I1 Nb1 O2 (Pnma, orthorhombic); r2SCAN+rVV10 shifted to the HSE06 gap; long-wavelength index of refraction: 2.52; ε∞: 6.34; index of refraction n for 589 nm light: 2.87; long-wavelength birefringence: 0.115; optical anisotropy Δn (589 nm): 0.243; E_onset (direct absorption, α = 1/μm): 1.92 eV